DFT results

Crystal	System	Method	Remark	¹⁷O quadrupolar coupling constant C_Q [MHz]
low-density amorphous InGaZnO₄ (4.75 g/cm³)	O atom (bonded to 1 In and 2 Zn; 3.30 Å from the defect) at an O vacancy (charge 0; the missing O was bonded to 3 In and 1 Ga; nearest metals In at 1.6 Å, In at 2.2 Å, In at 2.5 Å, Ga at 2.6 Å and Zn at 3.4 Å)	HSE06 on r2SCAN geometries	such values missed their lab check; a learned potential made the glass	5.15